Crystal; Space group; System; Theory; Remark; Result
PtPdNi2Si2; P3m1; -; PBEsol; -; density of states within about 0.2 eV of the Fermi level 0.403 states/eV per atom
Zr2MoRh3; R-3m; -; PBE; doubtful: the average over energy may be far from the value at the Fermi level itself, and can even change the other way; density of states within about 0.4 eV of the Fermi level 0.935 states/eV per atom
GaAlAs2; Cm; (010) surface, 6.0 Å film; HSE06@PBE; -; ionization energy 5.76 eV
platinum digermanide (PtGe2); -; (100)-cut slab, approx. thickness 12 Å, Cu instead of the outermost Ge; PBE; -; "mean distance to the nearest neighbour 2.441 Å; height between the outermost atoms 10.29 Å; distance from a replaced site to the nearest atom of the rest of the film 2.361 Å"
CaLaCd2; Fm-3m; (110) surface plane, 5.4 Å slab; r²SCAN; doubtful: it includes the strain energy of another functional's geometry; surface energy 0.76 J/m²
Hf4N3; R3m; (11-20) surface plane, 4.8 Å slab; r²SCAN; -; density of states within about 0.2 eV of the Fermi level 0.615 states/eV per atom
CuPt-ordered GaP0.5As0.5; R3m; (11-20) surface plane, 6.0 Å slab; PBE; -; surface energy 0.68 J/m²
Li2TaNbO6; R3; -; HSE06; -; theoretical band gap 5.04 eV